Calculated properties

Task: estimate the r2SCAN meta-GGA result for PSbSc3 (space group Pmmn).
Answer: electrons per atom (filled shells, Sc 3d) 1.9, band centre from the Fermi level (filled shells, Sc 3d) -2.01 eV, electrons per atom (filled shells, Sb 5s) 1.6, band centre from the Fermi level (filled shells, Sb 5s) -9.90 eV, electrons per atom (filled shells, Sb 5p) 4.0 and band centre from the Fermi level (filled shells, Sb 5p) -3.09 eV

Q: What does r2SCAN meta-GGA give for Fe3S2Sn2 (space group R-3m)?
A: The electrons per atom (filled shells, S 3p) is 4.6 and the band centre from the Fermi level (filled shells, S 3p) is -4.84 eV.

Q: What does r2SCAN meta-GGA give for Ta3Nb3B4 (space group Amm2)?
A: The unscreened plasma energy of free electrons is 4.70 eV, the least unscreened plasma energy over polarisations is 4.28 eV, the lowest plasmon is 23.10 eV, the sunlight absorbed by an opaque piece is 42 %, the daylight through a 10 nm film is 21 % and the width of hyperbolic range is 0.00 eV.

Task: estimate the r2SCAN meta-GGA result for Cu3O4Y (space group Pm-3n).
Answer: shear modulus 52.2 GPa, Young's modulus 143 GPa, Poisson ratio 0.37, density 6.51 g/cm³, hydrostatic bulk modulus 178 GPa and universal anisotropy index 0.96

Task: estimate the r²SCAN+rVV10 result for C18H22MgO14 (space group P-1).
Answer: nearest neighbours (H–O) 0.97 Å, nearest neighbours (H–C) 1.08 Å, nearest neighbours (C–O) 1.24 Å, nearest neighbours (C–C) 1.38 Å and nearest neighbours (Mg–O) 2.04 Å

Q: What does r2SCAN meta-GGA give for Sn3Sr2 (space group P4/mbm)?
A: The reflectance (450 nm) is 41 %, the reflectance (550 nm) is 55 %, the reflectance (633 nm) is 57 % and the reflectance (650 nm) is 57 %.

Q: What does r2SCAN meta-GGA give for Ge3La2MgRh4 (space group P-4m2) (remark: metallic, and in good metals electrons carry most of the heat)?
A: The bulk over shear modulus is 3.60, the longitudinal sound speed is 4.61 km/s, the transverse sound speed is 2.08 km/s, the mean sound speed is 2.34 km/s, the Debye temperature is 262 K and the minimum lattice thermal conductivity is 0.69 W/(m K).

Task: estimate the r²SCAN+rVV10 result for NSbSe (space group P2_1/c).
Answer: electron mass (along b) 0.31 m_e, electron mass (at 2° from the normal to the ab plane) 1.5 m_e and electron mass (at 2° from a) 13 m_e